Compound	Symmetry	Case	Theory	Remark	Result
Cu<sub>2</sub>ZnSnS<sub>4</sub> (CZTS)	P-42c	Ge on the Sn site, 1 of 4 replaced	DD-RSH-CAM	-	calculated max. energy gap near E<sub>F</sub> 1.761 eV; calculated energy of the lowest unoccupied state relative to the highest occupied state 1.761 eV
Pt8Ga	I4/mmm	-	PET-OMat-S (machine-learned potential)	-	lowest optical phonon frequency at Γ (imaginary shown as negative) 80.30 cm-1
pyrite-type lead dioxide	-	Sn on the Pb site, 1 of 16 replaced	r²SCAN	-	calculated energy of the lowest unoccupied state relative to the highest occupied state 0.000 eV
hafnium nickel germanide (Hf<sub>4</sub>NiGe<sub>4</sub>)	C2/m	W on the Hf site (14-fold site), 1 of 12 replaced	PBEsol	-	substitution energy E<sub>sub</sub> 2.2 eV
Ru<sub>2</sub>Cu<sub>7</sub>PtAl<sub>4</sub> intermetallic	Amm2	-	r2SCAN+SOC	-	calculated E<sub>gap</sub> 0.0 eV
Zr2Si	I4/mcm	Sn substituting for Si, 1 in 8	PBEsol	-	substitution energy E<sub>sub</sub> 1.3 eV
ZrTi4Co	P4/mmm	(110) surface, 4.2 Å film	PBEsol	doubtful	max. atomic spin moment m<sub>s</sub> 0.000 μB
TiCoSn intermetallic	P6<sub>3</sub>/mmc	neutral antisite Ti on the Co sublattice, supercell of 36 atoms	AM05	-	electronic density of states near the Fermi level (within about 0.4 eV) 0.911 states/eV per atom
(110)-oriented GaInNAs surface	Pmc2<sub>1</sub>	9.9 Å thick film	PBEsol	-	E<sub>vac</sub> − E<sub>CBM</sub> 4.5 eV
manganese nitride (Mn<sub>8</sub>N)	Fm-3m	(111) surface, 8.2 Å thick film	PBEsol	doubtful	net spin moment 0.4 μB/atom
Rh<sub>3</sub>Pt<sub>4</sub> intermetallic	Fmmm	-	r²SCAN	-	electronic density of states near the Fermi level (within about 0.4 eV) 1.500 states/eV per atom
HfB<sub>2</sub> (hafnium diboride)	P-3m1	S on the B site, 1 of 36 replaced	HSE06	-	electronic density of states near the Fermi level (within about 0.4 eV) 0.154 states/eV per atom
UFeSi	Pnma	(010) surface, 7.7 Å film	HSE06	-	electronic density of states near the Fermi level (within about 0.2 eV) 0.628 states/eV per atom
titanium copper oxide (Ti<sub>3</sub>Cu<sub>2</sub>O)	P4<sub>1</sub>32	-	PBEsol+DMFT	-	maximum long-time d-shell magnetic moment in the paramagnetic phase 0.277 μB; maximum instantaneous local moment of a d shell 1.646 μB; quasiparticle mass renormalisation 1.324
Ta<sub>4</sub>SiC<sub>2</sub>	Cmcm	neutral H interstitial, vs. pure elements, 42 atoms/cell	SevenNet-l3i5 (machine-learned potential)	-	defect formation energy 0.2 eV
Ti<sub>3</sub>Pd<sub>2</sub> intermetallic	P4/mmm	(110) surface, 4.0 Å thick film	PBEsol	-	specific surface energy 2.0 J/m²